Simulation summary

With r²SCAN+rVV10, we obtain for C18H14F6N2 (P2_1/c, #14) an average net Bader charge per C atom of 0.32 e, an average net Bader charge per H atom of 0.07 e, an average net Bader charge per N atom of -1.29 e and an average net Bader charge per F atom of -0.68 e.

With DFT-r2SCAN, we obtain for In2SrBa6 (C2/m, #12) an average net Bader charge per Ba atom of 0.48 e, an average net Bader charge per Sr atom of 1.15 e and an average net Bader charge per In atom of -2.01 e.